DFT results

(110) surface of molybdenum, initially bare, with 3.6 sulfur atoms added per square nanometer, recoil ejection of Mo from the surface, outward normal kick, Mo site with 10 Mo-Mo and 1 Mo-S bonds to the surface, 1.68 Å down from the uppermost atom, 0.84 nm² surface cell at 0 K / RPBE on r²SCAN geometries (remark: the same calculation in r2SCAN missed its lab check on differences between elements' cohesive energies) / frozen-geometry removal energy E_rem of neutral Mo 7.13 eV
a-Si3N4 with F and NH after structural rearrangement, recoil ejection of Si from the surface, silicon at a depth of 1.73 Å from the slab's highest atom, attached through 4 Si–N bonds, recoiling perpendicularly outward, 0 K, 1.16 nm² cell / PBEsol on r²SCAN geometries (remark: not checked against measurements; a learned potential made the glass) / frozen-geometry removal energy E_rem of neutral Si 15.59 eV